r²SCAN+SOC predicts that a neutral Mg-on-Ga antisite (site 2 of 2) in MgAg5Ga6 (C2/m) (36-atom cell, from the pure elements) (remark: doubtful: it includes the strain energy of another functional's geometry) has a defect formation energy of -0.40 eV.
hybrid DFT (HSE06) gives neutral carbon at an interstitial site (C_i) in Mg2Pt3Ga2 intermetallic (R-3m) (relative to the pure elements, supercell of 28 atoms) (remark: doubtful: it includes the strain energy of another functional's geometry) a defect formation energy of 4.03 eV.